Calculated properties

Compound; Space group; Case; Functional; Remark; Surface energy γ [J/m²]
ZrTi2VN4; R-3m; (11-20) face, film 7.5 angstroms in thickness; HSE06; doubtful: it includes the strain energy of another functional's geometry; 2.54